Computed values

GaAs, Ta substitutional on Ga (TaGa), charge +1, spin 1/2, about D2d symmetry, nucleus: Ta with 4 As at 2.50 Å, part of the defect and with the most spin by hybrid DFT (HSE06) (remark: transition-metal guests' couplings missed their lab check; much of the isotropic part may be the PAW potential's error; the PAW potential made test molecules' isotropic parts too large; the orbital term is left out, and may be large; the isotropic part lacks core polarization; in a test radical the isotropic part was over 25% off the all-electron value) -> tantalum-181 hyperfine A-tensor principal value closest to zero -80.7 MHz, ¹⁸¹Ta principal hyperfine constant of second-largest magnitude -80.7 MHz, ¹⁸¹Ta A-tensor principal component with the largest absolute value -234 MHz